Calculated properties

Formula & System & Functional & Remark & Potential energy change at 118.5 fs [eV] & Potential energy change at 160.4 fs [eV] & Potential energy change at 202.4 fs [eV] \\
\hline
free monolayer of h-BN & one impact of a neutral 5 eV Cl atom, incident along the normal, aimed at a point 0.1 Å from the highest B atom, on a line that passes 0.10 Å from B at the top and 1.38 Å from N at the top, slab at 0 K, depths below the host's highest atom, negative above it & r2SCAN molecular dynamics & one trajectory, not a mean & 2.33 & 2.22 & 1.82 \\